Simulation summary

We ran DFT (r2SCAN) on rhombohedral Zn<sub>2</sub>ScSbO<sub>6</sub> (space group No. 146) and found that its mean on site force constant (Zn) is 147 N/m, its mean on site force constant (Sc) is 241 N/m, its mean on site force constant (Sb) is 579 N/m and its mean on site force constant (O) is 215 N/m.

We ran DFT (r2SCAN) on tetragonal CaCo<sub>2</sub>As<sub>2</sub> (space group No. 139) and found that its mean on site force constant (Ca) is 69 N/m, its mean on site force constant (Co) is 149 N/m and its mean on site force constant (As) is 177 N/m.

When orthorhombic ordered Ba<sub>0.75</sub>Ca<sub>0.25</sub>S (space group No. 65) is calculated with r2SCAN+rVV10, the mean on site force constant (Ba) is 83 N/m, the mean on site force constant (Ca) is 53 N/m and the mean on site force constant (S) is 67 N/m.

When Mg2ZnO3 (space group Cmc21) is calculated with DFT (r2SCAN), the mean on site force constant (Mg) is 219 N/m, the mean on site force constant (Zn) is 177 N/m and the mean on site force constant (O) is 211 N/m.

We ran r2SCAN+U on trigonal Ba<sub>3</sub>TiNb<sub>2</sub>O<sub>9</sub> (space group No. 164) and found that its mean on site force constant (Ba) is 111 N/m, its mean on site force constant (Ti) is 245 N/m, its mean on site force constant (Nb) is 361 N/m and its mean on site force constant (O) is 150 N/m.

When hexagonal La<sub>3</sub>BeInS<sub>7</sub> (space group No. 173) is calculated with DFT (r2SCAN), the mean on site force constant (La) is 108 N/m, the mean on site force constant (Be) is 107 N/m, the mean on site force constant (In) is 144 N/m and the mean on site force constant (S) is 101 N/m.

When cubic Ba<sub>2</sub>FeScO<sub>6</sub> (space group No. 225) is calculated with r2SCAN+U, the mean on site force constant (Ba) is 135 N/m, the mean on site force constant (Fe) is 385 N/m, the mean on site force constant (Sc) is 182 N/m and the mean on site force constant (O) is 145 N/m.

When monoclinic KCu<sub>3</sub>S<sub>2</sub> (space group No. 12) is calculated with DFT (r2SCAN), the mean on site force constant (K) is 33 N/m, the mean on site force constant (Cu) is 64 N/m and the mean on site force constant (S) is 115 N/m.

We ran r2SCAN+U on rhombohedral Sr<sub>3</sub>Cr(BO<sub>3</sub>)<sub>3</sub> (space group No. 148) and found that its mean on site force constant (Sr) is 123 N/m, its mean on site force constant (Cr) is 362 N/m, its mean on site force constant (B) is 608 N/m and its mean on site force constant (O) is 309 N/m.

We ran DFT (r2SCAN) on InB4O7 (space group Pmn21) and found that its mean on site force constant (In) is 105 N/m, its mean on site force constant (B) is 494 N/m and its mean on site force constant (O) is 414 N/m.

We ran DFT (r2SCAN) on rhombohedral Sc<sub>4</sub>SeS<sub>2</sub> (space group No. 166) and found that its mean on site force constant (Sc) is 107 N/m, its mean on site force constant (Se) is 127 N/m and its mean on site force constant (S) is 167 N/m.

We ran DFT (r2SCAN) on pyrite-type NiP<sub>2</sub> and found that its mean on site force constant (Ni) is 262 N/m and its mean on site force constant (P) is 222 N/m.

When Ba4Ir2O9 (space group P-3m1) is calculated with DFT (r2SCAN), the mean on site force constant (Ba) is 91 N/m, the mean on site force constant (Ir) is 630 N/m and the mean on site force constant (O) is 160 N/m.

We ran DFT (r2SCAN) on monoclinic Sr<sub>4</sub>Ti<sub>5</sub>Si<sub>4</sub>O<sub>22</sub> (space group No. 12) and found that its mean on site force constant (Sr) is 107 N/m, its mean on site force constant (Ti) is 376 N/m, its mean on site force constant (Si) is 711 N/m and its mean on site force constant (O) is 268 N/m.

We ran r2SCAN+rVV10 on orthorhombic BaLa<sub>2</sub>Se<sub>4</sub> (space group No. 63) and found that its mean on site force constant (Ba) is 62 N/m, its mean on site force constant (La) is 115 N/m and its mean on site force constant (Se) is 75 N/m.

When rock-salt LiCl (space group Fm-3m) is calculated with DFT (r2SCAN), the mean on site force constant (Li) is 25 N/m and the mean on site force constant (Cl) is 51 N/m.